We ran PBEsol on a Ni_Rh center in Ba3CaRh2O9 (space group #164) (site fraction 1/4) and found that its substitution energy E_sub is 1.09 eV.

When Mn substituting for Mo (next to 6 Ge and 4 Si) in WMo2Ge3Si3 (space group Cm) (1 in 6) is calculated with MS-PBEl (remark: doubtful: it includes the strain energy of another functional's geometry), the substitution energy E_sub is 1.11 eV.

We ran PBEsol on an Al_Ge center in V6IrGe (space group #200) (site fraction 1/4) and found that its substitution energy E_sub is 0.66 eV.

When a Se_O center (6-fold site) in CsNaTiO3 (space group #63) (site fraction 1/24) is calculated with LDA (remark: doubtful: it includes the strain energy of another functional's geometry), the substitution energy E_sub is 4.41 eV.

When an As_Si center (5-fold site) in YIrSi3 (space group #107) (site fraction 1/15) is calculated with PBEsol, the substitution energy E_sub is 0.29 eV.

When Br substituting for Se in Pd3Se (space group Cmcm) (1 in 8) is calculated with HSE06, the substitution energy E_sub is 1.34 eV.

When a Rh_Co center in HfCo4Ag (space group #216) (site fraction 1/16) is calculated with PET-OMat-S (machine-learned potential), the substitution energy E_sub is -0.24 eV.

We ran r2SCAN+D3(BJ)+SOC on an As_Te center (next to 1 Hg and 3 Zn) in HgZnSTe (space group #3) (site fraction 1/6) (remark: doubtful: it includes the strain energy of another functional's geometry) and found that its substitution energy E_sub is 1.07 eV.

We ran MACE-MPA-0+D3(BJ) (machine-learned potential) on a Sb_S center (site 1 of 8) in HfZr2SnS8 (space group #156) (site fraction 1/24) and found that its substitution energy E_sub is 1.70 eV.

We ran PBEsol on an As_Au center in gold (site fraction 1/27) and found that its substitution energy E_sub is 0.51 eV.

We ran r2SCAN+rVV10 on a Cu_In center in indium orthovanadate-V (site fraction 1/4) and found that its substitution energy E_sub is 4.04 eV.

When a P_Se center (next to 1 Ga and 3 Zn) in AgZn2GaSe4 (space group #6) (site fraction 1/16) is calculated with r²SCAN, the substitution energy E_sub is 1.05 eV.

When a Cl_N center in CaRhN (space group #123) (site fraction 1/8) is calculated with SevenNet-l3i5 (machine-learned potential) (remark: doubtful), the substitution energy E_sub is 0.08 eV.

When an O_N center in hafnium(III) nitride (space group #194) (site fraction 1/24) is calculated with PBEsol, the substitution energy E_sub is -1.35 eV.

When a Nb_In center (site 1 of 2) in indium monoantimonide-IV (space group #63) (site fraction 1/12) is calculated with WC (remark: doubtful: it includes the strain energy of another functional's geometry), the substitution energy E_sub is 1.35 eV.

When a Sn_Si center (site 2 of 3) in CoSi4 (space group #152) (site fraction 1/24) is calculated with r²SCAN, the substitution energy E_sub is 0.81 eV.

When a Sb_Te center (next to 2 Cd and 2 Hg) in Cd3HgSe2Te2 (space group #8) (site fraction 1/8) is calculated with PBEsol, the substitution energy E_sub is 1.18 eV.

When Mn substituting for Co in Sr2CoTaO6 (space group Fm-3m) (1 in 4) is calculated with r2SCAN+rVV10 (remark: doubtful), the substitution energy E_sub is -0.67 eV.

When a Re_Bi center in trirutile MgBi2O6 (site fraction 1/8) is calculated with PBEsol, the substitution energy E_sub is -3.85 eV.

We ran MACE-MPA-0 (machine-learned potential) on a Mg_Sn center (site 6 of 6) in Si7GeSn6 (space group #44) (site fraction 1/12) and found that its substitution energy E_sub is 0.80 eV.

When a P_O center (site 2 of 3) in huntite CaMg3C4O12 (site fraction 1/24) is calculated with MACE-MPA-0 (machine-learned potential), the substitution energy E_sub is 6.68 eV.

When Mg substituting for Zn (8-fold site) in Ru9Zn7Sb8 (space group Fm-3m) (1 in 7) is calculated with HSE06, the substitution energy E_sub is 0.57 eV.

We ran PBEsol on an Al_Ge center in GaGe2Bi (space group #122) (site fraction 1/16) and found that its substitution energy E_sub is 0.31 eV.

We ran PET-OMat-S (machine-learned potential) on Ag substituting for Pt in FePt2Ni9 (space group P4/mmm) (1 in 8) and found that its substitution energy E_sub is 1.03 eV.

We ran HSE06+D3(BJ) on a Te_Se center (site 7 of 7) in Hf3ZrSSe7 (space group #156) (site fraction 1/21) (remark: doubtful: it includes the strain energy of another functional's geometry) and found that its substitution energy E_sub is 0.95 eV.

When an In_Ge center (next to 3 Ge, 5 Mo and 2 Si) in Mo3Ge4Si2 (space group #12) (site fraction 1/12) is calculated with vdW-DF3-opt2 (remark: doubtful: it includes the strain energy of another functional's geometry), the substitution energy E_sub is 1.18 eV.

When a Mg_In center in InSiTe3 (space group #162) (site fraction 1/6) is calculated with r2SCAN+D4 (remark: doubtful: it includes the strain energy of another functional's geometry), the substitution energy E_sub is -0.51 eV.

When S substituting for Se (site 1 of 3) in La8Ge3Se5 (space group R-3m) (1 in 10) is calculated with SevenNet-l3i5 (machine-learned potential), the substitution energy E_sub is -0.25 eV.

We ran LDA on P substituting for S (site 2 of 2) in TiSn4S2Se8 (space group P3m1) (1 in 6) (remark: doubtful: it includes the strain energy of another functional's geometry) and found that its substitution energy E_sub is 1.68 eV.

When S substituting for Se (6-fold site) in Bi3Se4 (space group R-3m) (1 in 16) is calculated with HSE06+D3(BJ), the substitution energy E_sub is -0.10 eV.

When a Hf_Ti center (site 2 of 2) in D024 TiPt3 (site fraction 1/8) is calculated with HSE06, the substitution energy E_sub is -0.90 eV.

We ran r2SCAN+D3(BJ)-ATM on a Tl_In center in Ag2InBSe4 (space group #82) (site fraction 1/4) (remark: doubtful: it includes the strain energy of another functional's geometry) and found that its substitution energy E_sub is 1.11 eV.